r2SCAN+rVV10 predicts that the PtS2/Al2Te3 heterobilayer with polar α-In2Se3-type Al2Te3 (2×2 on √3×√3 R30°, polar layer lattice-matched by strain and polarized toward PtS2, contact on its tetrahedral side) (remark: not checked against measurements; rough, as the gap is nearly or fully closed) has an E_CBM(PtS2) − E_CBM(polar layer) of -1.170 eV and an energy of the PtS2 conduction band bottom minus the vacuum energy under the polar layer of -5.809 eV.